Computed values

1. tetragonal Sc₂SnO₂ (scandium tin oxide) [I4/mmm]: DFT (r2SCAN) n(Sc 3d) per atom summed over filled states 1.3, centre of gravity of the occupied Sc 3d states with respect to the Fermi energy -4.53 eV, n(Sn 5s) per atom summed over filled states 1.6, centre of gravity of the occupied Sn 5s states with respect to the Fermi energy -6.80 eV, n(Sn 5p) per atom summed over filled states 3.0, centre of gravity of the occupied Sn 5p states with respect to the Fermi energy -1.65 eV
2. PbIn2I8 [C2/m]: r2SCAN+rVV10 n(I 5p) per atom summed over filled states 5.2, occupied I 5p band center relative to the valence band maximum -1.41 eV